We ran rev-vdW-DF2 on CH3CHCH2 adsorbed on Al-terminated Al3Ti(110) and found that its shortest interfacial C–Al bond, adsorbate C to surface Al is 2.00 angstrom, its maximum C-H bond length within the adsorbate is 1.13 angstrom and its r(C–C) within the adsorbate is 1.53 angstrom.